[HSE06] B2AsP (Pmc21): mixing energy relative to BP and BAs in the P63mc structure = 8.721 meV/atom
[r2SCAN+D4] B4As3P (P63mc) (remark: doubtful: it includes the strain energy of another functional's geometry): mixing energy relative to BP and BAs in the P63mc structure = 5.444 meV/atom
[RPA@r2SCAN] B8As3P5 (Cm): mixing energy relative to BP and BAs in the P63mc structure = 16.03 meV/atom